First-principles data

* Mg2HgZnS4 (R3m): DFT-r2SCAN mean electron mass 0.21 m_e
* trigonal HfZrGeSe6 (P3m1, No. 156): LAK density of states within about 0.2 eV of the Fermi level 0.352 states/eV per atom
* monoclinic InAl5Sb6 (Pm, No. 6), (001)-plane biaxial strain: -1%: DFT-PBEsol longest distance from Sb to its first shell of neighbours 2.800 Å, strain normal to the (001) plane 0.577 %
* TaAg (P4/mmm): r²SCAN+SOC density of states within about 0.2 eV of the Fermi level 0.837 states/eV per atom
* orthorhombic BaFeNiP2 (F222, No. 22): DFT-HSE06 (remark: doubtful: the cell isn't fully relaxed) density of states within about 0.4 eV of the Fermi level 0.144 states/eV per atom, spin polarisation near the Fermi level -30.64 %, largest spin moment on one atom 3.240 μB
* Pt3ZrTeSe7 (P3m1), -1.5% uniaxial strain along [11-20]: r²SCAN+D3(BJ) volume 22.8 Å³/atom
* C2Cl4N3P (Cmcm): PET-OMat-S (machine-learned potential) (remark: doubtful: it includes the strain energy of another functional's geometry) energy of formation -0.33 eV/atom
* cubic Ag2HfSeO6 (Fm-3m, No. 225), fixed Ag2HfTeO6 cell: r²SCANh calculated band gap 2.10 eV
* tetragonal GeSe2 (P4_12_12, No. 92): r²SCAN-L volume 27.9 Å³/atom
* Ni5CuGa4 (P4/mmm): GAM (remark: doubtful: it includes the strain energy of another functional's geometry) energy of formation -0.54 eV/atom
* orthorhombic Pb3ZnSe3Te (Pmm2, No. 25): mTASK mean electron mass 0.49 m_e
* orthorhombic NbV2Ge (Ama2, No. 40), fixed NbV2Si cell: DFT-r2SCAN density of states within about 0.2 eV of the Fermi level 1.195 states/eV per atom
* trigonal Ti6Y2N (P-3m1, No. 164): DFT-PBEsol (remark: doubtful: the average over energy may be far from the value at the Fermi level itself, and can even change the other way) density of states within about 0.2 eV of the Fermi level 1.159 states/eV per atom
* C7H6Bi2 (P21): MS0 (remark: doubtful: it includes the strain energy of another functional's geometry) energy of formation 0.20 eV/atom
* Pd2Sn3Pb (Pn-3m): DFT-r2SCAN bulk modulus 82 GPa
* HfTiNi (Pnma): DFT-r2SCAN volume 16.4 Å³/atom
* monoclinic Au2InGa4 (C2/m, No. 12): optB88-vdW (remark: doubtful: it includes the strain energy of another functional's geometry) energy of formation 0.01 eV/atom
* orthorhombic Ti2Sn3 (Fdd2, No. 43): PET-OMat-S (machine-learned potential) bulk modulus 76 GPa
* tetragonal FePtCu2 (I-4m2, No. 119): DFT (LDA) bulk modulus 220 GPa
* HfNi4S4 (I-42m): DFT (LDA) (remark: doubtful: it includes the strain energy of another functional's geometry) energy of formation -0.63 eV/atom
* triclinic C4H6N4O3S2 (P-1, No. 2), at p = 3 GPa: r²SCAN+D3(BJ) mean electron mass 2.51 m_e
* monoclinic Y4SeS4 (C2/m, No. 12): DFT-r2SCAN mean distance from the Y site to its 6 nearest neighbours 2.782 Å
* orthorhombic Ru2AgCu3 (Amm2, No. 38), +1.5% [001] uniaxial strain: AM05 volume 13.2 Å³/atom
* tetragonal PdCuGa2 (P4/mmm, No. 123): mBEEF energy of formation -0.38 eV/atom